Computed values

[LAK] ordered In0.5Al0.5N [P3m1], +0.5% (0001) biaxial strain: hole mass (harmonic mean over directions) = 0.570 m_e, energy relative to the unstrained cell = 0.540 meV/atom, mean in-plane stress, positive in tension = 1.661 GPa
[DFT-LDA] cubic SrSnO3, at 16 GPa (remark: doubtful): hole mass (harmonic mean over directions) = 0.936 m_e